* rhombohedral magnesium cadmium mercury sulfide (MgCd2Hg2S5) (space group R3m): DFT (LDA) reciprocal of the direction-averaged inverse hole effective mass 0.132 m0
* tetragonal In3SbTe2 (space group I4/mmm): MACE-MPA-0 (machine-learned potential) E_form -0.23 eV per atom
* Sr2N2Cl (space group C2/c), on the lattice of Ba2N2Cl: DFT-PBEsol DOS within ~0.2 eV of E_F 0.474 states/eV per atom
* monoclinic In3AlAs3Sb (space group Pm): hybrid DFT (HSE06) atomic volume 28.6 Å^3/atom
* CdZrZn2 (space group P4/mmm), on the lattice of MgZrZn2: hybrid DFT (HSE06) DOS within ~0.2 eV of E_F 0.340 states/eV per atom, ⟨v_F⟩ 7.027 10⁵ m/s
* cubic LaRu2 intermetallic (space group Fd-3m), in the LaCo2 lattice: SevenNet-0 (machine-learned potential) (remark: without LO-TO splitting) top zone-centre optical mode 280 cm⁻¹
* Ga3AlN4 (space group I-42m), -4.5% uniaxial strain along [001]: DFT-PBEsol (remark: without LO-TO splitting) top zone-centre optical mode 712 cm⁻¹
* triclinic CuSeO3 (space group P-1), pressure: 4 GPa: r2SCAN+D3(BJ) (remark: not the ground state; without LO-TO splitting) top zone-centre optical mode 822 cm⁻¹
* tetragonal Zr2CB (space group P4mm): DFT (r2SCAN) atomic volume 13.9 Å^3/atom
* rhombohedral strontium lead fluoride (SrPbF6) (space group R-3): DD-r2SCANH+SOC computed bandgap energy 9.76 eV
* tetragonal WRu4Al3 intermetallic (space group I4/mmm), [100] axis strained uniaxially by -1.5%: hybrid DFT (HSE06) atomic volume 13.4 Å^3/atom
* TaRuGe (space group P-6m2): DFT-PBEsol resistivity ρ at 300 K 25.2 μΩ cm